Sn4Ag3MgBa2 (P-4m2), neutral N_i center, 30-atom supercell, elemental reference states by PBEsol -> E_f 0.82 eV
Ni4Pt (I4/m), neutral V_Ni center, 30-atom supercell, Ni-rich conditions by MACE-MPA-0 (machine-learned potential) -> E_f 1.36 eV
In3Ca (P63/mmc), neutral B_i center, 24-atom supercell, Ca-rich conditions by HSE06 (remark: doubtful: it includes the strain energy of another functional's geometry) -> E_f 2.17 eV
Ta3W4Mo2 (P-3m1), neutral Mo vacancy, 36-atom cell, from the pure elements by r²SCAN+rVV10+SOC (remark: doubtful: it includes the strain energy of another functional's geometry) -> E_f 5.49 eV
InY6Te5 (C2/m), neutral V_Te center (site 1 of 3), 36-atom supercell, elemental reference states by PBEsol -> E_f 3.67 eV
Ca6ZrSe8 (Fm-3m), neutral Se vacancy (6-fold site), 30-atom cell, from the pure elements by r2SCAN -> E_f 5.06 eV
MnCoLaSr2O7 (I4mm), neutral V_Sr center (9-fold site), 48-atom supercell, elemental reference states by r2SCAN (remark: doubtful: the cell isn't fully relaxed) -> E_f 7.05 eV
K2ZnO2 (Ibam), neutral Li interstitial, 30-atom cell, from the pure elements by HSE06 (remark: doubtful: it includes the strain energy of another functional's geometry) -> E_f 1.77 eV
RuMoNb2 (P4/mmm), neutral V_Mo center, 32-atom supercell, elemental reference states by SOGGA (remark: doubtful: it includes the strain energy of another functional's geometry) -> E_f 2.76 eV
NiPtBa2 (R3m), neutral V_Ba center (site 2 of 2), 28-atom supercell, elemental reference states by r2SCAN -> E_f 2.09 eV
NiPtCa2N (P4/mmm), neutral V_Ca center, 30-atom supercell, elemental reference states by PBEsol -> E_f 4.08 eV
HgGaAlS3Se (P1), neutral Ga vacancy, 35-atom cell, from the pure elements by LDA (remark: doubtful: it includes the strain energy of another functional's geometry) -> E_f 4.63 eV
AgRhMg6 (I4/mmm), neutral V_Rh center, 72-atom supercell, elemental reference states by HSE06 (remark: doubtful: it includes the strain energy of another functional's geometry) -> E_f 1.79 eV
Ga6Al2P5As3 (Pm), neutral P interstitial, 32-atom cell, from the pure elements by PET-OMat-S+D3(BJ) (machine-learned potential) -> E_f 2.75 eV
GaAgSc2 (P4/mmm), neutral Ag_Ga center, 32-atom supercell, elemental reference states by LDA (remark: doubtful: it includes the strain energy of another functional's geometry) -> E_f 0.67 eV
TiBiSe2 (P-6m2), neutral Bi vacancy, 36-atom cell, from the pure elements by LDA (remark: doubtful: it includes the strain energy of another functional's geometry) -> E_f 0.82 eV